Calculated properties

At the r²SCAN+D3(BJ) level, a (100) slab of orthorhombic AlB4Mg (space group Immm) (9.1 Å thick film) (remark: doubtful: it includes the strain energy of another functional's geometry) shows a specific surface energy of 3.01 J/m². According to DFT-LDA, a (100) slab of C54 Si2Ti (3.6 Å thick film) has a specific surface energy of 2.31 J/m². According to GGA-PBE, a (110) slab of bcc Ta (13.9 Å thick film) (remark: doubtful: it includes the strain energy of another functional's geometry) has a specific surface energy of 2.35 J/m². Experiment gives Ta (Im-3m) a mean surface energy of 2.5 J/m² (at the melting point). According to r²SCAN, a (100) slab of orthorhombic Nb3S8Ta (space group Cmmm) (4.2 Å thick film) has a specific surface energy of 0.81 J/m². According to PET-MAD-S 1.6+D3(BJ) (machine-learned potential), a (110) slab of chalcopyrite AgGaSe2 (6.4 Å thick film) has a specific surface energy of 0.51 J/m². According to r²SCAN, the (11-20) surface of 9R-ZnS (space group R3m) (5.8 Å film) (remark: doubtful: it includes the strain energy of another functional's geometry) has a specific surface energy of 0.55 J/m². At the PET-MAD-S 1.6 (machine-learned potential) level, a (010) slab of orthorhombic As2GaIn2Sb (space group Imm2) (13.1 Å thick film) shows a specific surface energy of 0.58 J/m². According to GGA-PBE, a (11-20) slab of rhombohedral LaNaOSe (space group R3m) (4.0 Å thick film) has a specific surface energy of 0.33 J/m². According to r²SCAN, the (100) surface of Y2Pd2Pb (space group P4/mbm) (7.7 Å film) has a specific surface energy of 1.24 J/m². According to DFT-LDA, a (110) slab of tetragonal HfO4Ti (space group I4_1/amd) (7.1 Å thick film) (remark: doubtful: it includes the strain energy of another functional's geometry) has a specific surface energy of 1.31 J/m². At the GGA-PBEsol level, a (001) slab of orthorhombic CuNi3Sn2 (space group Immm) (19.1 Å thick film) (remark: doubtful: it includes the strain energy of another functional's geometry) shows a specific surface energy of 1.18 J/m². At the MACE-MPA-0 (machine-learned potential) level, a (100) slab of tetragonal AsFeLi (space group P4/nmm) (5.7 Å thick film) shows a specific surface energy of 1.06 J/m². According to GGA-PBE, a (11-20) slab of hexagonal Cu2La (space group P6/mmm) (10.7 Å thick film) (remark: doubtful: it includes the strain energy of another functional's geometry) has a specific surface energy of 1.13 J/m². According to r²SCAN, a (110) slab of orthorhombic S4SnZr (space group Imma) (7.6 Å thick film) (remark: doubtful: it includes the strain energy of another functional's geometry) has a specific surface energy of 0.43 J/m². At the GGA-PBEsol level, a (010) slab of orthorhombic MnP2V (space group Pmn2_1) (5.3 Å thick film) (remark: doubtful) shows a specific surface energy of 2.70 J/m². At the DFT-LDA level, a (010) slab of monoclinic AlAs2In2P (space group Cm) (4.2 Å thick film) (remark: doubtful: it includes the strain energy of another functional's geometry) shows a specific surface energy of 0.63 J/m². At the RPBE level, the (11-20) surface of wurtzite AlAs (space group P63mc) (16.2 Å film) (remark: doubtful: it includes the strain energy of another functional's geometry) shows a specific surface energy of 0.58 J/m². At the MACE-MPA-0 (machine-learned potential) level, a (001) slab of tetragonal GeHfO4 (space group I4_1/a) (8.0 Å thick film) shows a specific surface energy of 0.89 J/m². According to MACE-MPA-0 (machine-learned potential), a (110) slab of cubic CoCu2 (space group Fm-3m) (9.8 Å thick film) has a specific surface energy of 0.98 J/m². At the GGA-PBE level, a (110) slab of zinc-blende CdSe (8.6 Å thick film) shows a specific surface energy of 0.27 J/m². At the PBE+D3(BJ) level, the (10-10) surface of LiCl (space group P63mc) (6.8 Å film) shows a specific surface energy of 0.37 J/m². According to WC, a (0001) slab of ilmenite-type O3TiZn (4.6 Å thick film) (remark: doubtful: it includes the strain energy of another functional's geometry) has a specific surface energy of 0.89 J/m². According to r²SCAN, a (110) slab of tetragonal CHf2N (space group P4/mmm) (6.9 Å thick film) (remark: doubtful: it includes the strain energy of another functional's geometry) has a specific surface energy of 1.77 J/m². At the r²SCAN level, the (11-20) surface of HfMoN2 (space group P-6m2) (8.9 Å film) shows a specific surface energy of 1.59 J/m². According to DFT-LDA, a (10-10) slab of hcp Pt (12.0 Å thick film) (remark: doubtful: it includes the strain energy of another functional's geometry) has a specific surface energy of 1.58 J/m². Experimentally, Pt (Fm-3m) has a mean surface energy of 2.28 J/m² (solid at melting point). At the PBEsol+D3(BJ) level, the (110) surface of cubic KBH4 (space group F-43m) (9.4 Å film) (remark: doubtful: it includes the strain energy of another functional's geometry) shows a specific surface energy of 0.36 J/m². At the RPBE level, a (001) slab of orthorhombic N5Ta3 (10.2 Å thick film) (remark: doubtful: it includes the strain energy of another functional's geometry) shows a specific surface energy of 1.36 J/m². At the PET-MAD-S 1.6 (machine-learned potential) level, a (110) slab of orthorhombic PdPtZn2 (space group Pmmm) (4.4 Å thick film) shows a specific surface energy of 1.37 J/m². At the PBE+D3(BJ) level, a (110) slab of orthorhombic LiN3Si2 (space group Cmc2_1) (4.6 Å thick film) (remark: doubtful: it includes the strain energy of another functional's geometry) shows a specific surface energy of 2.14 J/m². According to PET-OMAD-S (machine-learned potential), a (110) slab of rock-salt PbSe (4.4 Å thick film) has a specific surface energy of 0.27 J/m². According to RPBE, the (001) surface of rock-salt TiN (space group Fm-3m) (4.2 Å film) (remark: doubtful: it includes the strain energy of another functional's geometry) has a specific surface energy of 1.20 J/m². At the MACE-MPA-0 (machine-learned potential) level, the (001) surface of GaBi (space group P4/nmm) (9.4 Å film) shows a specific surface energy of 0.13 J/m².